[LDA] perovskite-structured LaErO3, stress-free, space group Pnma, pseudocubic axes a ≤ b ≤ c (remark: the same calculation in r2SCAN+rVV10 missed its lab check): a-axis soft-mode frequency = 128 cm^-1, soft-mode frequency (E ∥ b) = 128 cm^-1, polar soft-mode frequency ω_SM along c = 74 cm^-1, a-axis soft-mode contribution normalized to the a-axis ionic dielectric constant = 0.23, soft-mode fraction of the ionic dielectric constant along b = 0.23, soft-mode dielectric strength normalised to the sum over all polar phonons (E ∥ c) = 0.65
[HSE06 (relaxed in HSE06) + transition-state theory with r2SCAN prefactors] interstitially incorporated H2 molecule in amorphous InGaZnO4 prepared by melt quenching at 3 K/ps, mean over sites beside voids (remark: a learned potential made the glass; not checked against measurements): log10 k, k in s⁻¹, for the lowest-barrier conversion H2 → one H on metal + one hydroxyl, charge state 0, 100 °C = 4.8, log10 k, k in s⁻¹, for the lowest-barrier conversion H2 → one H on metal + one hydroxyl, charge state 0, 250 °C = 6.9, log10 k, k in s⁻¹, for the lowest-barrier conversion H2 → one H on metal + one hydroxyl, charge state 0, 400 °C = 8.1